Calculated properties

rutile TiO2 in P42/mnm, Co on Ti's site, charge -1, spin 2, about D2h symmetry, nucleus: Co with 6 O at 1.97 to 2.01 Å, part of the defect and with the most spin | HSE06 (remark: transition-metal guests' couplings missed their lab check; the ground state is unsure; the orbital term is left out, and may be large) | principal component of A(⁵⁹Co) with the smallest absolute value -71.0 MHz | ⁵⁹Co principal hyperfine coupling constant (second largest in magnitude) -200 MHz | ⁵⁹Co A-tensor principal component (largest in magnitude) -229 MHz | cobalt-59 Fermi contact coupling due to core polarisation -210 MHz